First-principles data

Calculations on the net deposition reaction TiF4 (g) + 4⁄3 Si3H8 (g) -> TiSi2 (s) + 2 SiF2 (g) + 16⁄3 H2 (g) with RPBE//rev-vdW-DF2 (remark: this method missed its lab check, putting depositions too far uphill) yield a reaction energy without zero-point or thermal corrections of 2.08 eV, a free energy change of the reaction at 200 °C, 1 bar of each gas of -0.83 eV, a free energy change of the reaction at 300 °C, 1 bar of each gas of -1.37 eV and a free energy change of the reaction at 400 °C, 1 bar of each gas of -1.92 eV. With B3LYP-D4/C-PCM, we obtain for the second intermediate in the aqueous cleavage of the Si-H bond of Si(BH3⁻)(SiH3)(OH)-H (a cluster model of silicon with boron) by OH⁻ (3 further explicit waters, etchant at 1 mol/L, associative path; at this point: with the bond broken and a new group on the center) (remark: continuum solvation is poor at so high a charge) a Si–H(leaving group) distance of 3.563 Å. With transition-state theory on optB88-vdW//r2SCAN+rVV10, we obtain for bis(cyclopentadienyl)dihydridomolybdenum adsorbed on amorphous SiO2 with 4.1 OH per nm² (1.45 nm² cell, gas at 10 Pa) (remark: not checked against measurements; one patch of a glass that a learned potential made; the slab has a lower form) a base-10 logarithm of the equilibrium fractional coverage of the intact adsorbate at 250 °C, without reactions of -0.8. With harmonic transition-state theory on r2SCAN+rVV10//rev-vdW-DF2, we obtain for the reaction Ru(C2H5)Cp(CO)* → Ru(C2H5)(CO)* + (Cp)* on Ru(0001) (remark: the same calculation in rev-vdW-DF2 missed its lab check on barriers; DFT didn't follow the whole path) a lg(k_fwd/s⁻¹) at 200 °C of 7.2, a lg(k_fwd/s⁻¹) at 300 °C of 8.3, a lg(k_fwd/s⁻¹) at 400 °C of 9.1 and a common logarithm of the rate constant of the back reaction in s⁻¹ per site, at 300 °C and unit coverages of 0.2. With ωB97M-V//ωB97X-D3(BJ), we obtain for the gas-phase dissociative ionization e⁻ + C2HCl3 → CCl2CCl⁺ + H + 2 e⁻ (parent molecule: trichloroethylene) a 0 K thermochemical threshold energy of 13.40 eV. Calculations on Co substituting for In in ZnInGaO4 (space group No. 160) (ordered model, charge q = 0, n_def = 1×10²⁰ cm⁻³) with r2SCAN + T-matrix and Boltzmann transport (remark: this method missed its lab check; the real, disordered material conducts heat much less well) yield an avg. phonon-defect scattering rate (ΔM only, f = 0.5 THz) of 0.0036 ns⁻¹, an avg. phonon-defect scattering rate (ΔM only, f = 1 THz) of 0.053 ns⁻¹, an avg. phonon-defect scattering rate (ΔM only, f = 1.5 THz) of 0.28 ns⁻¹, an avg. phonon-defect scattering rate (ΔM only, f = 2 THz) of 0.70 ns⁻¹, an avg. phonon-defect scattering rate (ΔM only, f = 3 THz) of 11 ns⁻¹ and an avg. phonon-defect scattering rate (ΔM only, f = 4 THz) of 14 ns⁻¹. Calculations on YNiGe (space group No. 62) (r2SCAN-optimized geometry with lattice parameters b < a < c) with r2SCAN with spin–orbit coupling + Boltzmann transport with a constant mean free path (remark: the same calculation in r2SCAN missed its lab check) yield an ordinary low-field Hall coefficient R_H for B ∥ a at 295 K (negative for electrons) of 4.41 ×10⁻¹⁰ m³/C, a 295 K ordinary Hall coeff. (low field, B along b, − for electrons, + for holes) of 0.012 ×10⁻¹⁰ m³/C, a low-field ordinary R_H (295 K, H ∥ c) of 2.98 ×10⁻¹⁰ m³/C and an ordinary ⟨R_H⟩ (295 K, B → 0, orientation average) of 2.47 ×10⁻¹⁰ m³/C. Calculations on CH3NH2(ads) on RhAl(110) with Al/Rh termination with RPBE//rev-vdW-DF2 (remark: the same calculation in rev-vdW-DF2 missed its lab check) yield an adsorbate binding energy (negative = attractive) of -0.49 eV and a formation energy (gas-phase references: CH4, NH3, H2) of 0.67 eV. Calculations on the reaction Si2H6(g) + H* → SiH3* + SiH4(g) (exchange with a surface group; the two bonds swap partners) at a surface Ge atom next to Ge on Si(001)-2x1:H (lateral cell area of 2.36 nm²) with transition-state theory on ωB97M-V//r2SCAN+rVV10 (remark: not checked against measurements) yield a log10(rate/s⁻¹) per free site from the gas at 1 Torr, 400 °C of -13.2, a log10(rate/s⁻¹) per free site from the gas at 1 Torr, 600 °C of -9.4, a log10(rate/s⁻¹) per free site from the gas at 1 Torr, 800 °C of -7.0, a log10(rate/s⁻¹) per free site from the gas at 1 Torr, 1000 °C of -5.3, a log k (base 10, s⁻¹) referenced to the adsorbed state, T = 400 °C of -5.9 and a log k (base 10, s⁻¹) referenced to the adsorbed state, T = 600 °C of -1.5. With r2SCAN-D4//ωB97X-D3(BJ), we obtain for gaseous CrO2 (name: chromium dioxide) (remark: not checked against measurements; the double hybrid and the other functionals disagree) an ionisation energy (vertical) of 10.01 eV. With B2GP-PLYP-D3(BJ)//ωB97X-D3(BJ), we obtain for the gas-phase dissociative ionization e⁻ + SiMe2Cl2 → SiMeCl2⁺ + CH3 + 2 e⁻ (remark: not checked against measurements) a 0 K thermochemical threshold energy of 11.13 eV. Calculations on Ru on Zr's site in monoclinic ZrO2 (space group P21/c) (charge -2) with r2SCAN yield a Bader effective charge of an individual Zr atom at a distance of 3.0 Å from the defect center of 2.63 e, an average partial charge from Bader analysis of 2 zirconium atoms 3.3 Å away from the defect center of 2.64 e, a Bader effective charge of an individual O atom at a distance of 3.4 Å from the defect center of -1.31 e, a Bader effective charge of an individual Zr atom at a distance of 3.4 Å from the defect center of 2.65 e, a Bader effective charge of an individual Zr atom at a distance of 3.6 Å from the defect center of 2.66 e and a Bader effective charge of an individual Zr atom at a distance of 3.7 Å from the defect center of 2.64 e. With r2SCAN ΔSCF on r2SCAN+rVV10 geometries, we obtain for an N atom (in C6H17N3Si; bonded to 2 C and Si, and to W of the surface; N-C 1.47 Å, N-Si 1.92 Å, N-surface W 2.20 Å) of reacted SiH(NMe2)3 (split into C6H18N3Si (on W) and H (on W)) on bare (110)-oriented tungsten surface (adsorbed at a surface density of 0.88 × 10¹⁴ per cm²) (remark: not checked against measurements; other products may be lower) a N 1s core-level shift relative to N bonded to 2 C and Si in gas-phase SiH(NMe2)3, with the work function of the adsorbate-free surface added of 0.22 eV, an initial-state part of the N 1s shift (relative to N bonded to 2 C and Si in gaseous SiH(NMe2)3, after adding the adsorbate-free surface's work function) of 3.11 eV and a final-state (screening) part of the N 1s shift (relative to N bonded to 2 C and Si in gaseous SiH(NMe2)3, after adding the adsorbate-free surface's work function) of -2.89 eV. Calculations on the vapor-phase ligand metathesis of RhCl3 with Al(C2H5)3 giving Rh(C2H5)Cl2 and Al(C2H5)2Cl with CCSD(T)//ωB97X-D3(BJ) (remark: not checked against measurements; a ground state's spin is unsure) yield a H(products) − H(reactants) at 298 K of -216.2 kJ mol⁻¹. With r2SCAN+rVV10, we obtain for a Bi adatom on Mo(110) (remark: this method missed its lab check on metal adatoms) an adatom adsorption energy, E_ads = E(slab+atom) − E(slab) − E(atom) of -4.393 eV. With ωB97X-D3(BJ), we obtain for gaseous HfHCl2⁻ (singlet, anion of: dichlorohydridohafnium) a harmonic frequency 1 of 6 (lowest to highest) of 44 cm⁻¹, a harmonic frequency 2 of 6 (lowest to highest) of 173 cm⁻¹, a harmonic frequency 3 of 6 (lowest to highest) of 194 cm⁻¹, a harmonic frequency 4 of 6 (lowest to highest) of 309 cm⁻¹, a harmonic frequency 5 of 6 (lowest to highest) of 320 cm⁻¹ and a harmonic frequency 6 of 6 (lowest to highest) of 1027 cm⁻¹. With LAK on r2SCAN geometries, we obtain for an In atom (bonded to 5 O; 3.92 Å from the defect) at an O vacancy holding one H (charge -1; as H on metal; the missing O was bonded to 2 In and 1 Zn; nearest metals In at 1.6 Å, In at 1.8 Å, Zn at 2.3 Å, In at 3.2 Å and In at 3.3 Å) in amorphous ternary oxide containing indium and zinc in a mole ratio of 1 to 1 (remark: such values missed their lab check, which had only other elements; a learned potential made the glass; the structure isn't a minimum in HSE06; it may ionize in a larger cell; metals trap two of the electrons, and in HSE06 such forms are almost never as stable as charge +1) a C_Q (e²qQ/h) of ¹¹⁵In of -200 MHz. Calculations on CH3NC(CH2)NCH2 adsorbed on Si-terminated NiSi2(111) with RPBE//rev-vdW-DF2 (remark: the same calculation in rev-vdW-DF2 missed its lab check) yield a formation energy (gas-phase references: CH4, NH3, H2) of 6.14 eV. With harmonic transition-state theory on RPBE//rev-vdW-DF2, we obtain for Ti(N(CH3)2)2Cl2 + Al(C2H5)2 → Ti(N(CH3)2)2Cl + Al(C2H5)2Cl (all species adsorbed on γ-TiAl(110), Al termination) (remark: a reactant or product has no intact minimum) a common logarithm of the rate constant of the back reaction in s⁻¹ per site, at 300 °C and unit coverages of 5.7. Calculations on a Hf atom (in C6H18HfN3O3; bonded to 3 N and O, and to 2 O of the surface) of the adsorbed product of the step O-Hf(NMe2)3* + O3 → O-Hf(NMe2)2(NMeCH2-OOOH)* (earlier: Hf(NMe2)4 binds at O-H and loses NMe2 as HNMe2) on hydroxylated (-111) surface of monoclinic HfO2 with 2.3 terminal and 2.3 bridging OH groups per nm² (adsorbed at a surface density of 0.76 × 10¹⁴ per cm²) with HSE06 ΔSCF on r2SCAN+rVV10 geometries (remark: its lab check passed, but had no case like this; its calibration, in a metal, may not carry over; the product may have lower forms; less sure for a transition metal in a compound) yield a Hf 4f7/2 binding energy (referenced to the vacuum level of the adsorbate-free surface, calibrated to one measured line) of 20.62 eV. With r2SCAN+rVV10, we obtain for H2O on unpassivated, bare Co(0001) (intact molecule, surface coverage 1.19 nm^-2) (remark: this method missed its lab check) an electronic adsorption energy ΔE_ads, exothermic negative of -0.55 eV. With HSE06 (partly with r2SCAN force constants) + T-matrix and Boltzmann transport, we obtain for Zr on C's site in 4H-SiC (space group P63mc) (4H polytype, quasi-cubic (k) C site, charge +2, Zr relaxed off the site, no free-carrier scattering, 1e20 defects/cm³, averaged over directions) (remark: the same calculation in r2SCAN missed its lab check on dopants that give free carriers; from a small supercell, whose images affect the defect strongly) a LTC at 300 K with the defect modelled solely by its mass difference ΔM of 186 W/(m·K). Calculations on perovskite CaHfO3 ((001) film at -1% biaxial strain, space group P21/m, pseudocubic axes a ≤ b, single domain at 0 K and fixed strain) with r2SCAN+rVV10 with PBEsol's Born charges and ε∞ (remark: not checked against measurements) yield a mean static dielectric constant ε_0 of 25.6, an out-of-plane static dielectric constant of 24.9, an ε_s along a of 20.7, a static dielectric tensor component ε_bb of 31.3 and a static relative permittivity along the c axis of 24.9. With rev-vdW-DF2 on r2SCAN+rVV10 geometries, we obtain for lone titanium adatom on suspended monolayer 1H-MoS2 with one Mo vacancy and its entire first S coordination shell of six atoms also vacant (remark: the same calculation in r2SCAN+rVV10 missed its lab check; the top is a crossing of two electronic states; the empty opening is metastable) an energy at the penetration transition state, referenced to the free atom of -7.23 eV and a saddle-point energy for permeation through the sheet, relative to an adatom on the pristine sheet of -4.51 eV. Calculations on gaseous CBr2⁺ (doublet, cation of: dibromomethylene) with ωB97X-D3(BJ) yield a Hirshfeld charge q(C) of 0.11 e, a Hirshfeld charge on each Br atom of 0.44 e, a Hirshfeld spin population on the C atom of 0.62 and a Hirshfeld spin density on each bromine atom of 0.19. With rev-vdW-DF2, we obtain for SiH3F adsorbate on IrSi(011) with Si termination, indexed with axes b < a < c (remark: this method missed its lab check on binding energies; some starts fell apart, so it may be short-lived) a harmonic Gibbs free energy of adsorption at 10 Pa and 200 °C of 0.77 eV, a harmonic Gibbs free energy of adsorption at 10 Pa and 300 °C of 0.98 eV and a harmonic Gibbs free energy of adsorption at 10 Pa and 400 °C of 1.18 eV. Calculations on a Zn atom (bonded to 3 O and 1 H; to 4 O without the defect; 1.82 Å from the defect) at an O vacancy holding one H (charge +1; as H on metal; the missing O was bonded to 1 In, 1 Ga and 2 Zn; nearest metals In at 2.0 Å, Zn at 2.3 Å, Zn at 2.4 Å, Ga at 2.7 Å and Zn at 3.5 Å) in amorphous In-Ga-Zn-O (In:Ga:Zn = 1:1:2) with r2SCAN (remark: such values missed their lab check; a learned potential made the glass; includes a lasting rearrangement of the glass) yield a ⁶⁷Zn quadrupole coupling C_Q (eQV_zz/h) of -29.7 MHz and an asymmetry parameter of the nuclear quadrupole interaction of 0.32. With r2SCAN + Boltzmann transport, we obtain for hcp Ru(0001) under a thin melt-quenched Ta layer (26×10¹⁸ atoms/m² layer, arithmetic mean of 2 samples, lateral supercell area 101 Å²) (remark: this method missed its lab check; a learned potential made the layer; so thin a layer can crystallize, which makes the result depend on the cell) a non-specularity 1 − p of electron scattering (0 if specular) of 0.623 and a dρ/d(1/t) per surface in the thick-film limit of 4.45 μΩ cm nm. With r2SCAN, we obtain for oxygen vacancy in amorphous Ga–Zn–O (Ga:Zn = 1:1) (sample mean, E_F at the conduction-band edge, referenced to ½O2) (remark: a learned potential made the glass; not checked against measurements) a formation plus migration energy for long-range diffusion, from the lowest-energy site, charge state +2 of 4.52 eV. With rev-vdW-DF2, we obtain for an ordered monolayer of the silanetriol C11H26O4Si (O-H* + R-Si(OH)3 → O-Si(OH)2R* + H2O, R = 11-hydroxyundecyl) on β-Si3N4(0001) surface with 6.0 OH/nm² and 6.0 NH/nm² (remark: this kind of calculation missed its lab check; the silanes aren't cross-linked) a most favorable packing density by energy per molecule (2 or 4) of 2.00 molecules/nm². Calculations on a loss peak (mostly the Ge-H stretch of GeH bonded to Ge and two Si) in the infrared difference spectrum (after less before, reacting groups only, field normal to the surface, 20 cm-1 line width) of the step GeH3* → GeH* + H2(g) (at two bonded surface atoms (Ge-GeH3 and Ge-H)) on Si(110) covered with hydrogen except at the reacting site (A_cell = 1.3 nm²) with r2SCAN+rVV10 (remark: the product may have lower forms) yield a harmonic frequency of 2059 cm⁻¹. With r2SCAN on PBEsol geometries, we obtain for boron atoms randomly occupying carbon lattice sites in WC (space group No. 187) (defect-to-lattice-site ratio 11.8:100, corresponding to 24% of the carbon positions) a density of states at the Fermi level of 0.27 states/(eV atom).